Calculated properties

Task: estimate the HSE result for SrTa3Se6 in P63/mcm.
Answer: computed band gap 0.00 eV

Task: estimate the HSE result for SrCa2CoF8 in P2/m.
Answer: computed band gap 5.86 eV

Task: estimate the HSE result for La6CrSn2S14 in P1.
Answer: computed band gap 2.09 eV

Task: estimate the GW (G0W0 from r2SCAN) result for monoclinic HfO2.
Answer: computed band gap 6.19 eV
In the lab, it shows a band gap of 5.8 eV (monoclinic).